{"formula": "magnesium cadmium zinc selenide (MgCd2ZnSe4)", "sg": "I-4, tetragonal", "case": "(001)-oriented surface, terminated by a half layer of CdZn, with 2 Se beneath, from the bulk band edges", "xc": "HSE06", "ionisation energy [eV]": 6.75}
{"formula": "manganese tin sulfide (MnSnS4)", "sg": "P2/m, monoclinic", "xc": "r²SCAN+rVV10", "ionization potential of the 2D sheet [eV]": 6.64, "electron affinity EEA of the free-standing monolayer [eV]": 5.66, "monolayer thickness t (top to bottom atomic plane) [Å]": 2.83, "strain ε of the layer when freed from the bulk [%]": 0.0, "basal spacing of the crystal [Å]": 5.85, "nearest atom-pair distance across the interlayer gap [Å]": 3.55}